DFT results

[transition-state theory on rev-vdW-DF2//r²SCAN+rVV10 (no better than guessing on published processes)] bare W(110) vs. amorphous Si3N4 (4.3 nm⁻² NH2, 4.3 nm⁻² NH), initial uptake of MoCl5 after the inhibitor butyl(dimethylamino)dimethylsilane (100 Pa; a layer with a one-molecule gap in each cell wherever it stays), precursor at 10 Pa (remark: this method missed its lab check on sticking probabilities; first steps on ideal surfaces, not a film's selectivity; one patch of a glass that a learned potential made; the slab has a lower form; this approach missed its lab check on selectivity; uptake on Si3N4 may be too high; uptake on W(110) is rough): orders of magnitude by which uptake on W(110) is faster than on Si3N4 at 250 °C = 0.0, orders of magnitude by which uptake on W(110) is faster than on Si3N4 at 400 °C = 0.5
[LC-ωPBE-D3(BJ)/SMD//B3LYP-D4] aqueous cleavage of the B-N bond of B(OH)2-NHBH2 (a cluster model of boron nitride) by F⁻, 3 further explicit waters, etchant at 1 mol/L, associative path (remark: this method missed its lab check): G(reactant complex) − G(separated reactants) at 25 °C = 30.0 kJ/mol, Gibbs free energy of the first transition state (B-F bond formation) relative to the separated reactants at 25 °C = 57.6 kJ/mol, ΔG(INT) vs. separated reactants (adduct, 25 °C) = 34.6 kJ/mol, ΔG(separated reactants → TS2) for B–N bond cleavage with transfer of hydrogen at 25 °C = 119.8 kJ/mol, Gibbs free energy change from the separated reactants to the product complex at 25 °C = -3.4 kJ/mol